Calculated properties

Within r2SCAN+rVV10, a surface Cu atom (bonded to 9 Cu, and to Al of the adsorbate; level with the adsorbate-free surface's top heavy atom; one of 2 alike) beside intact adsorbed AlMe3 on pristine copper (111) substrate (adsorption density 1.14 nm⁻²) is found to have a length of the shortest copper–copper bond of 2.49 Å, a longest Cu–Cu bond length of 2.56 Å and a Cu(surface)-Al(adsorbate) bond distance of 2.62 Å.